1. ZrVTi2Si4 (space group Pmmm): PET-OMat-S (machine-learned potential) (remark: without LO-TO splitting) highest-frequency Γ mode without LO–TO splitting 379 cm^-1
2. B4AlP3Sb2 (space group Imm2): PET-MAD-S 1.6 (machine-learned potential) (remark: without LO-TO splitting) highest-frequency Γ mode without LO–TO splitting 742 cm^-1
3. ordered Ta0.5Nb0.5As (space group Imm2), +2.4% biaxial strain in the (001) plane: GGA-PBEsol (remark: without LO-TO splitting) highest-frequency Γ mode without LO–TO splitting 261 cm^-1
4. TaNbW2Co8 (space group P3m1): PET-OMat-S (machine-learned potential) (remark: without LO-TO splitting) highest-frequency Γ mode without LO–TO splitting 376 cm^-1
5. Ru7Mn3 (space group P3m1): PET-OMat-S (machine-learned potential) (remark: without LO-TO splitting) highest-frequency Γ mode without LO–TO splitting 281 cm^-1
6. Ir2Co5 (space group R-3m): PET-OMat-S (machine-learned potential) (remark: without LO-TO splitting) highest-frequency Γ mode without LO–TO splitting 265 cm^-1
7. Tl2Ni3Se4 (space group Fmmm): SevenNet-0 (machine-learned potential) (remark: doubtful: it relaxed to a cell whose proportions differ from the given one's by over 8%; without LO-TO splitting) highest-frequency Γ mode without LO–TO splitting 269 cm^-1
8. CaPtPdGe2 (space group I-4m2): PET-OMat-S (machine-learned potential) (remark: without LO-TO splitting) highest-frequency Γ mode without LO–TO splitting 225 cm^-1
9. β-Mn2V2O7, -2.4% biaxial strain in the (001) plane: GGA-PBEsol (remark: doubtful: it relaxed to a cell whose proportions differ from the given one's by over 8%; without LO-TO splitting) highest-frequency Γ mode without LO–TO splitting 753 cm^-1
10. CuNbSe3 (space group C2/m): MACE-MPA-0 (machine-learned potential) (remark: without LO-TO splitting) highest-frequency Γ mode without LO–TO splitting 257 cm^-1
11. SrCd2Cl6 (space group C2/m): SevenNet-l3i5+D3(BJ) (machine-learned potential) (remark: without LO-TO splitting) highest-frequency Γ mode without LO–TO splitting 250 cm^-1
12. MnPt6In (space group P4/mmm): SevenNet-0 (machine-learned potential) (remark: without LO-TO splitting) highest-frequency Γ mode without LO–TO splitting 170 cm^-1
13. YGa4 (space group P21/m): GGA-PBEsol (remark: without LO-TO splitting) highest-frequency Γ mode without LO–TO splitting 281 cm^-1
14. ErAlSi2 (space group P-3m1): PET-OMat-S (machine-learned potential) (remark: without LO-TO splitting) highest-frequency Γ mode without LO–TO splitting 384 cm^-1
15. CaPb2Hf3O9 (space group Cmmm): MACE-MPA-0 (machine-learned potential) (remark: without LO-TO splitting) highest-frequency Γ mode without LO–TO splitting 784 cm^-1
16. Pt2CuAgGa4 (space group Pm): MACE-MPA-0 (machine-learned potential) (remark: without LO-TO splitting) highest-frequency Γ mode without LO–TO splitting 205 cm^-1
17. Zr3Ir2RhGa3 (space group P-62m): PET-MAD-S 1.6 (machine-learned potential) (remark: doubtful: it relaxed to a cell whose proportions differ from the given one's by over 8%; without LO-TO splitting) highest-frequency Γ mode without LO–TO splitting 252 cm^-1
18. In3Ga2SbAs4 (space group Cm): PET-OMAD-S (machine-learned potential) (remark: without LO-TO splitting) highest-frequency Γ mode without LO–TO splitting 242 cm^-1
19. Au3Sn4 (space group C2/m): PET-OMAD-S (machine-learned potential) (remark: without LO-TO splitting) highest-frequency Γ mode without LO–TO splitting 146 cm^-1
20. CoNi2Sn3 (space group P-3m1): GGA-PBEsol (remark: without LO-TO splitting) highest-frequency Γ mode without LO–TO splitting 171 cm^-1
21. Pb2SnZr3O9 (space group Cmmm): MACE-MPA-0 (machine-learned potential) (remark: without LO-TO splitting) highest-frequency Γ mode without LO–TO splitting 767 cm^-1
22. Pd6AuAl2 (space group Fmmm): MACE-MPA-0 (machine-learned potential) (remark: without LO-TO splitting) highest-frequency Γ mode without LO–TO splitting 238 cm^-1
23. VPd2Au (space group Cmcm): SevenNet-0 (machine-learned potential) (remark: not the ground state; without LO-TO splitting) highest-frequency Γ mode without LO–TO splitting 189 cm^-1
24. C10H5FN2 (space group P-1): r2SCAN+D3(BJ) (remark: without LO-TO splitting) highest-frequency Γ mode without LO–TO splitting 3227 cm^-1
25. TaAg3Al2 (space group P63/mmc): EAM (force field) (remark: doubtful: it relaxed to a cell whose proportions differ from the given one's by over 8%; without LO-TO splitting) highest-frequency Γ mode without LO–TO splitting 243 cm^-1
26. Mg3Sn2S3Te2 (space group R3m): PET-OMAD-S (machine-learned potential) (remark: without LO-TO splitting) highest-frequency Γ mode without LO–TO splitting 306 cm^-1
27. Zr3TaSn2 (space group P-3m1): PET-OMAD-S (machine-learned potential) (remark: without LO-TO splitting) highest-frequency Γ mode without LO–TO splitting 228 cm^-1
28. L12 TiAl3 (space group Pm-3m), -1% uniaxial strain along [110]: PET-MAD-S 1.6 (machine-learned potential) (remark: without LO-TO splitting) highest-frequency Γ mode without LO–TO splitting 370 cm^-1
29. CoAgCu3 (space group R3m): EAM (force field) (remark: without LO-TO splitting) highest-frequency Γ mode without LO–TO splitting 271 cm^-1
30. Ti3V2N4 (space group C2/m): GGA-PBEsol (remark: without LO-TO splitting) highest-frequency Γ mode without LO–TO splitting 699 cm^-1
31. ordered Cd0.5Zn0.5Te (space group R3m), -3% biaxial strain in the (0001) plane: PET-OMat-S (machine-learned potential) (remark: without LO-TO splitting) highest-frequency Γ mode without LO–TO splitting 170 cm^-1
32. TaW2Ru (space group Fm-3m): GGA-PBEsol (remark: without LO-TO splitting) highest-frequency Γ mode without LO–TO splitting 194 cm^-1